Simulation summary

When trigonal In₄NPAs₂ in P3m1 ((101̄0) in-plane biaxial strain of +3%, no out-of-plane cell relaxation) is calculated with DFT-PBEsol, the density of electronic states g(E) within roughly 0.2 eV on either side of the Fermi level is 0.127 states/eV per atom, the E_strain is 19.40 meV atom⁻¹ and the average of the two in-plane principal stresses (tension taken as positive) is 4.001 GPa.
When tetragonal InTi₂YC in P4/mmm is calculated with N12, the density of electronic states g(E) within roughly 0.2 eV on either side of the Fermi level is 0.819 states/eV per atom.
When cubic Nb₃ZrC₄ in Pm3̄m is calculated with SCAN+rVV10, the density of electronic states g(E) within roughly 0.2 eV on either side of the Fermi level is 0.310 states/eV per atom.
We ran DFT-r2SCAN on BaIr2Ru in R3m and found that its density of electronic states g(E) within roughly 0.2 eV on either side of the Fermi level is 1.175 states/eV per atom and its avg. Fermi velocity v_F is 2.701 10⁵ m/s.